Calculated properties

Task: estimate the HSE06 hybrid DFT result for Ca on Ga's site next to interstitial H in wurtzite GaN (space group P63mc) (in its lowest form at each charge) (remark: a charge isn't stable at this strain; not checked against measurements).
Answer: change in defect formation energy at -2% biaxial strain in the (001) plane for charge state +1, with the Fermi level at the VBM 611 meV and change in defect formation energy at +2% biaxial strain in the (001) plane for charge state +1, with the Fermi level at the VBM -499 meV

Q: What does HSE06 hybrid DFT give for a complex of a lanthanum dopant on an aluminum site and a gallium dopant on an aluminum site in α-aluminum(III) oxide (space group R3̄c) (lowest-energy structure taken separately for each charge) (remark: it may have changed its form; not checked against measurements)?
A: The change in defect formation energy at -2% biaxial strain in the (001) plane for charge state -2, with the Fermi level at the VBM is 1761 meV.

Q: What does HSE06 hybrid DFT give for an iron dopant on an aluminum site in rhombohedral lanthanum aluminium oxide (space group R3̄c) (lowest-energy structure taken separately for each charge) (remark: rough, as the host's stress is far from linear; the spin is unsure; the supercell may bias an open shell's anisotropy; a doubtful electronic state; it may have changed its form; not checked against measurements)?
A: The change in defect formation energy at -2% biaxial strain in the (001) plane for charge state +1, with the Fermi level at the VBM is 8 meV.

Task: estimate the HSE06 hybrid DFT result for a complex of a tantalum dopant on a hafnium site and a silicon dopant on a hafnium site in hafnium zirconate (HfZrO₄) (space group Pc) (chemically ordered alloy, most stable configuration at every charge state) (remark: it may have changed its form; not checked against measurements).
Answer: change in defect formation energy at -2% biaxial strain in the (001) plane for charge state +1, with the Fermi level at the VBM -174 meV